{"compound": "SiHI3/Cu(111) adsorption system", "method": "optB88-vdW//rev-vdW-DF2", "remark": "the same calculation in rev-vdW-DF2 missed its lab check; some starts fell apart, so it may be short-lived", "adsorption energy (negative if bound) [eV]": -0.93, "formation energy (against HI(g), SiH4(g) and H2(g)) [eV]": -2.99}
{"compound": "gas-phase dissociative electron attachment e⁻ + Sb(vinyl) → Sb⁻ + C2H3", "method": "B2GP-PLYP-D3(BJ)//ωB97X-D3(BJ)", "remark": "not checked against measurements", "thermochemical threshold energy at 0 K [eV]": 1.51}
{"compound": "clean (110) surface of molybdenum in comparison with amorphous SiO2 bearing 4.1 OH per square nanometer", "system": "initial uptake of tricarbonyl(trimethylenemethane)ruthenium after the inhibitor butylphosphonic acid (100 Pa; a layer with a one-molecule gap in each cell wherever it stays), precursor at 10 Pa", "method": "transition-state theory on rev-vdW-DF2//r²SCAN+rVV10 (no better than guessing on published processes)", "remark": "this method missed its lab check on sticking probabilities; first steps on ideal surfaces, not a film's selectivity; one patch of a glass that a learned potential made; the reference surface relaxed to a lower form; the slab has a lower form; this approach missed its lab check on selectivity; uptake on Mo(110) may be too low; uptake on SiO2 may be too high", "log10 of the uptake rate on Mo(110) over that on SiO2 (150 °C)": -46.8, "log10 of the uptake rate on Mo(110) over that on SiO2 (250 °C)": -38.1}
{"compound": "otherwise H-covered Si(001)-2×1", "system": "reaction GeCl4(g) → GeCl3* + Cl* (dissociative adsorption) at the two atoms of one dimer (bare Si and bare Si), 2.36 nm² cell", "method": "r²SCAN+rVV10", "Ge-Si distance at the transition state (a bond that the reaction forms) [Å]": 3.17, "Cl-Si distance at the transition state (a bond that the reaction forms) [Å]": 3.96, "Ge-Cl distance at the transition state (a bond that the reaction breaks) [Å]": 2.15, "lower bound on the transition state's imaginary frequency [cm-1]": 73}
{"compound": "a-InGaZnO (In:Ga:Zn = 1:4:1)", "system": "Ga atom (bonded to 4 O at 1.80 to 1.87 Å) (the lower in coupling of 2 such), defect-free, quenched sample 2", "method": "DFT-r2SCAN", "remark": "such values missed their lab check; a learned potential made the glass", "quadrupole coupling C_Q of ⁷¹Ga [MHz]": 13.9, "field-gradient asymmetry η": 0.46}
{"compound": "Ag", "space_group": "Fm-3m, #225", "system": "Al_Ag at the (111) intrinsic stacking fault, relative to its site in the bulk", "method": "PBEsol on rescaled r²SCAN geometries (VASP)", "remark": "not checked against measurements", "site energy (1.2 Å from the fault's middle, in hexagonal stacking) [eV]": -0.035, "site energy (3.6 Å from the fault's middle, in cubic stacking) [eV]": -0.011}
{"compound": "pseudomorphic Co on graphene", "system": "3 monolayers", "method": "r²SCAN+rVV10", "work function [eV]": 5.05, "shortest distance from the first layer to substrate C [Å]": 2.16, "Bader charge per atom of the first layer [e]": 0.11, "magnitude of the top layer's Hirshfeld spin moment per atom [μB]": 1.79, "top layer's d-band centre relative to the Fermi level [eV]": -1.63}
{"compound": "IrH(PF3)4–purge–SiHCl3–purge–H2–purge sequence for thermal ALD of IrSi on the Si-terminated IrSi(011) substrate (lattice constants b < a < c)", "system": "doses: 10 Pa for 2 s then 100 Pa for 10 s then 100 Pa for 10 s, with 5 s purges", "method": "a mean-field microkinetic model on RPBE//rev-vdW-DF2 (worse than guessing on published processes)", "remark": "this model missed its lab check; growth from the precursor alone may be false; some by-products' volatility is assumed; saturation is unsure, as dense layers rebuild the surface; no growth of IrSi; that may be false, as this functional puts deposition too far uphill", "net Ir growth per cycle (100 °C) [atoms/nm²]": 0.00, "net Si growth per cycle (100 °C) [atoms/nm²]": 0.00, "net Ir growth per cycle (200 °C) [atoms/nm²]": 0.00, "net Si growth per cycle (200 °C) [atoms/nm²]": 0.00}